According to r2SCAN+rVV10, a C atom (in a molecule with no bond to the surface; bonded to H, O and C) of intact adsorbed butanal on (101) surface of α-cristobalite SiO₂ with a single-silanol density of 4.9 nm⁻² (coverage 0.61 per nm²) (remark: at best metastable, as a reacted form is lower) has an internuclear distance of the carbon-hydrogen bond of 1.10 Å, an internuclear distance of the carbon-oxygen bond of 1.22 Å, a length of the C–C bond of 1.49 Å and a height along the surface normal, measured from the adsorbate-free slab's topmost heavy atom of 1.6 Å.
At the r2SCAN+SOC + Boltzmann transport with a constant relaxation time level, SnNi₂Sc₂ [P4/mbm, no. 127] (r2SCAN structure) (remark: the same calculation in r2SCAN missed its lab check on Hall coefficients for a constant mean free path; the mean Hall coefficient's sign depends on the scattering that is assumed; so anisotropic that a polycrystal's value can lie far from the mean) shows an ordinary low-field Hall coefficient RH for B ∥ a at 295 K (negative for electrons) of 1.79 ×10⁻¹⁰ m³/C, an initial slope dρ_H/dB of the ordinary Hall resistivity at 295 K for B ∥ c (negative if electron-like) of -2.79 ×10⁻¹⁰ m³/C and a directional mean of the ordinary Hall coefficient for ωcτ ≪ 1 at 295 K (RH < 0 for electrons) of 0.264 ×10⁻¹⁰ m³/C.
At the PBE0-D3(BJ)//ωB97X-D3(BJ) level, the gas-phase dissociative electron attachment e⁻ + GeF2(NH2) → GeF(NH2) + F⁻ (remark: not checked against measurements) shows a thermochemical threshold at 0 K of -0.09 eV.
At the transition-state theory on r2SCAN+rVV10 level, the reaction Si-N + H2 → Si-H + H-N of one molecule with one Si-N bond in amorphous Si3N4 (at one 1.74 Å bond picked as typical, with the attacked Si bonded to 4 N, and the leaving N to 3 Si at angles of 93° and 145° to the bond) (remark: not checked against measurements; a learned potential made the glass; other bonds change too; the attacked bond doesn't fully break; no tunnelling or back reaction) shows a log10 of the pre-exponential factor in s⁻¹ at 900 °C, including the zero-point contribution of 13.2.